Computed values

Within rev-vdW-DF2, CCHCHCCHC on Ni(111) (remark: this method missed its lab check) is found to have a formation energy relative to CH4(g) and H2(g) of 7.14 eV.
the dissociation of SiH2Br* into SiH2* and Br* on Si-terminated hexagonal MoSi2(10-11) was studied in RPBE//rev-vdW-DF2 (remark: not checked against measurements; the surface itself rearranges), where its surface reaction energy ΔE, each adsorbate in its own cell equals -0.57 eV.